Simulation summary

| Compound | Space group | System | Functional | Remark | Result |
|---|---|---|---|---|---|
| Zr4Si4As2SeS | P4/nmm | - | r2SCAN | - | G-modulus 81 GPa; Young's modulus 196 GPa |
| AgIn7Ga8Al16O48 | #3 | - | HSE06 | - | calculated Eg 1.3 eV |
| Zn5Ge4Ta2O18 | #148 | - | r2SCANh | - | magnetic moment 0.0 Bohr magnetons per atom |
| Ag4PbMg13In2Te20(001) slab | #1 | - | r2SCAN+rVV10 | perhaps lowered by a distortion | γ_surf 0.5 J/m^2 |
| Na2LaAcO2N2H2 | #12 | - | PBE0 | - | atomic volume 15 Å^3/atom |
| Na2Ba3O4 (sodium barium oxide) | #166 | - | HSE06 | - | calculated min. direct gap 3.82 eV |
| La5RhSn4 | Cmcm | - | r2SCAN | - | maximum local magnetic moment 0.17 μ_B; magnetisation μ0M 0.00 T; abs((N_↑ − N_↓)/(N_↑ + N_↓)) at EF 0.00 %; energy gain of the FM state over the most stable alternative spin configuration -5 meV per magnetic atom |
| PdAu3Re4N8 (palladium gold rhenium nitride) | #194 | - | PBEsol | - | volumetric mass density 14.17 g/cm3; energy above the convex hull of competing phases -35 meV atom⁻¹; Fermi-level density of states 0.19 per eV per atom |
| Y3SiTe2 | #12 | - | r2SCAN+rVV10 | - | E_f -1.4 eV/atom |
| Rb2Lu2Ti3O10 (rubidium lutetium titanium oxide) | #61 | - | r2SCAN | - | calculated min. direct gap 2.70 eV |
| K2Ge2O3 | #199 | - | r2SCAN | - | magnetic moment 0.0 Bohr magnetons per atom |
| Pd3Pb3Bi4 intermetallic | #63 | (061) slab | r2SCAN | - | WF 4.0 eV |
| AgHg2BS4 | #31 | - | r2SCAN+rVV10 | - | atomic volume 20 Å^3/atom |
| K3YH6 (potassium yttrium hydride) | #14 | - | r2SCAN | - | calculated Eg 3.3 eV |
| Se16O31 | #1 | gap: HSE06, wavelength: 589, thickness: 500 | an independent-particle absorption spectrum (r2SCAN+rVV10, shifted to HSE06's gap) | - | calculated absorption onset relative to the band gap 0.01 eV; RI at 589 nm 1.95; 589 nm birefringence 0.289 |
| CsCo3Ge4 (cesium cobalt germanide) | #166 | - | r2SCAN+rVV10 | - | bulk modulus B0 46 GPa |
| InGa4Sb5 | I-4 | (120) surface | r2SCAN | - | IP 4.7 eV |
| copper(II) chromate (CuCrO4) | #4 | - | r2SCAN+U+rVV10 | - | volumetric mass density 4.33 g/cm3 |
| Ca6Bi2S9 (calcium bismuth sulfide) | #164 | - | G₀W₀@r2SCAN (with r2SCAN's spin-orbit coupling added) | - | calculated minimum direct band gap (G0W0+SOC) 1.72 eV; calculated ΔEg (direct minus fundamental, SOC-corrected G0W0) 0.01 eV |
| Al2SiO5(31-4) slab | #15 | - | r2SCAN | - | γ_surf 1.6 J/m^2 |
| MgRh2IrGaGe(010) slab | #62 | - | r2SCAN | - | WF 4.6 eV |
| perovskite CeRhO3 | - | - | r2SCAN+U | - | calculated Eg 0.0 eV |
| Sn3GeO8 | #14 | - | HSE06 | - | calculated Eg 2.9 eV |
| Ba6Hf4Nb4O19 (barium hafnium niobium oxide) | #139 | (001) slab | r2SCAN | - | WF 1.3 eV |
| SrLa15Ni8O32 | P1 | (11-1) surface, on: anion | r2SCAN+U | - | energy of adsorption Ead of H bound to an anion -2.23 eV |
| BaThSc2IrGeN | #129 | - | r2SCAN | - | magnetic moment 0.0 Bohr magnetons per atom |
| AgZnGaTe3 (silver zinc gallium telluride) | #8 | - | G0W0 with spin-orbit coupling | - | calculated Eg 1.0 eV |
| CdZn2MnN16H32Cl8 | #10 | - | r2SCAN+rVV10 | the magnetic order is undecided | maximum local magnetic moment 4.26 μ_B; magnetisation μ0M 0.10 T; energy gain of the FM state over the most stable alternative spin configuration -1 meV per magnetic atom |
| CrNb2O3 | P4/mmm | - | r2SCAN | - | E_f -2.0 eV/atom |
| LiNiSn intermetallic | #11 | - | r2SCAN | - | calculated Eg 0.0 eV |
| Nd2Cu(SO4)2(TeO3)2 | #2 | - | r2SCAN+U | - | bulk modulus B0 52 GPa |
| Cu2MoO4 (copper molybdenum oxide) | #141 | - | r2SCANh | - | atomic volume 15 Å^3/atom |